First-principles data

Q: What does DFT (PBEsol) give for In₅AlP₆ (P4̄m2, tetragonal)?
A: The reciprocal of the direction-averaged inverse hole effective mass is 0.167 m_e.

Task: estimate the GLLB-SC result for AgBr (Fm3̄m, cubic) (in the AgCl lattice).
Answer: reciprocal of the direction-averaged inverse hole effective mass 0.509 m_e
In the lab, unstrained AgBr (Fm-3m) shows a hole mass of 0.79 m_e (single crystal, polaron mass; one of two values from band anisotropy, cyclotron resonance).

Task: estimate the DFT (r2SCAN) result for LaLuO3 (Pnma).
Answer: reciprocal of the direction-averaged inverse hole effective mass 1.094 m_e

Task: estimate the DFT (r2SCAN) result for Ga₂YBN₄ (Pm, monoclinic) (remark: doubtful).
Answer: reciprocal of the direction-averaged inverse hole effective mass 2.506 m_e

Task: estimate the DFT (PBEsol) result for ordered Si₀.₂₅Ge₀.₇₅O₂ (C2, monoclinic).
Answer: reciprocal of the direction-averaged inverse hole effective mass 2.784 m_e

Task: estimate the DFT (PBE) result for ordered ScMg₀.₅Cd₀.₅AlO₄ (Pm, monoclinic) (in the Sc₂MgCdGa₂O₈ lattice).
Answer: reciprocal of the direction-averaged inverse hole effective mass 1.684 m_e

Task: estimate the DFT (r2SCAN) result for ordered ScIn₀.₅Ga₀.₅O₃ (R3, rhombohedral) (ε_biax = +1% in the (0001) plane) (remark: doubtful).
Answer: reciprocal of the direction-averaged inverse hole effective mass 2.343 m_e

Q: What does DFT (PBEsol) give for CdMg4S5 (P3m1)?
A: The reciprocal of the direction-averaged inverse hole effective mass is 0.636 m_e.

Task: estimate the DFT (r2SCAN) result for LaLuAl₂O₆ (P2₁/c, monoclinic).
Answer: reciprocal of the direction-averaged inverse hole effective mass 1.460 m_e

Task: estimate the DFT (LDA) result for HfZrTiSiO₈ (P2, monoclinic) (ε_biax = +1% in the (100) plane) (remark: doubtful).
Answer: reciprocal of the direction-averaged inverse hole effective mass 2.771 m_e

Q: What does PBE+D3(BJ) give for ordered W₀.₅Mo₀.₅SSe (P6̄m2, hexagonal)?
A: The reciprocal of the direction-averaged inverse hole effective mass is 0.758 m_e.

Task: estimate the AM05 result for rock-salt BaSe (Fm-3m) (+3.6% uniaxial strain along [111]).
Answer: reciprocal of the direction-averaged inverse hole effective mass 0.485 m_e, energy relative to the unstrained structure 6.137 meV atom⁻¹ and uniaxial normal stress (compression negative) 1.605 GPa

Task: estimate the DFT (PBE) result for HTaO₃ (R3̄, rhombohedral) (remark: doubtful).
Answer: reciprocal of the direction-averaged inverse hole effective mass 2.091 m_e

Task: estimate the DFT (PBEsol) result for In₂Ga₂Al₃P₇ (I4̄m2, tetragonal).
Answer: reciprocal of the direction-averaged inverse hole effective mass 0.255 m_e

Task: estimate the PBE+D3(BJ) result for Hf₂ZrS₆ (P3̄m1, trigonal).
Answer: reciprocal of the direction-averaged inverse hole effective mass 0.655 m_e

Q: What does DFT (r2SCAN) give for LiTaO₃ (R3̄c, rhombohedral)?
A: The reciprocal of the direction-averaged inverse hole effective mass is 1.728 m_e.